Task: estimate the PBEsol result for the (001) surface of IrWO4 (No. 14) (5.2 Å film).
Answer: electronic DOS in a window of about ±0.2 eV centered on the Fermi energy 0.569 states/eV per atom

Q: What does revPBE+D3(BJ) give for tetragonal SnO?
A: The electronic DOS in a window of about ±0.2 eV centered on the Fermi energy is 0.039 states/eV per atom.

Q: What does PBE give for the (110) surface of Li2AgCd (F-43m) (11.4 Å film) (remark: doubtful)?
A: The electronic DOS in a window of about ±0.2 eV centered on the Fermi energy is 0.393 states/eV per atom.

Task: estimate the LDA result for a (11-20)-oriented film of AlMg (about 9 Å thick ({110} on the underlying cubic axes)).
Answer: electronic DOS in a window of about ±0.2 eV centered on the Fermi energy 0.410 states/eV per atom

Q: What does BLYP give for TaHfC2 (No. 123)?
A: The electronic DOS in a window of about ±0.2 eV centered on the Fermi energy is 0.276 states/eV per atom and the average electron speed at the Fermi level is 7.723 10⁵ m/s.

Task: estimate the PBEsol result for the (11-20) surface of NiFeSe2 (No. 164) (5.4 Å film) (remark: doubtful).
Answer: electronic DOS in a window of about ±0.2 eV centered on the Fermi energy 1.169 states/eV per atom

Task: estimate the LDA result for the (110) surface of RuCuAl2 (P4/mmm) (6.5 Å film).
Answer: electronic DOS in a window of about ±0.2 eV centered on the Fermi energy 0.433 states/eV per atom

Task: estimate the WC result for NbTiSi2 (No. 71).
Answer: electronic DOS in a window of about ±0.2 eV centered on the Fermi energy 0.485 states/eV per atom and average electron speed at the Fermi level 5.441 10⁵ m/s

Task: estimate the PBEsol result for the (100) surface of CeMn2Ge2 (I4/mmm) (3.9 Å film) (remark: doubtful).
Answer: electronic DOS in a window of about ±0.2 eV centered on the Fermi energy 1.532 states/eV per atom, degree of spin polarisation around EF -60.07 % and maximum atom-resolved spin moment 2.472 Bohr magnetons

Task: estimate the LDA result for a 2D sheet of SnTaS4 (No. 10) (3 layers).
Answer: electronic DOS in a window of about ±0.2 eV centered on the Fermi energy 0.401 states/eV per atom

Q: What does PBE give for the (110) surface of SnAgLi2 (No. 225) (4.6 Å film)?
A: The electronic DOS in a window of about ±0.2 eV centered on the Fermi energy is 0.438 states/eV per atom.

Task: estimate the r²SCAN+rVV10 result for LaI (P63/mmc).
Answer: electronic DOS in a window of about ±0.2 eV centered on the Fermi energy 0.473 states/eV per atom and average electron speed at the Fermi level 3.859 10⁵ m/s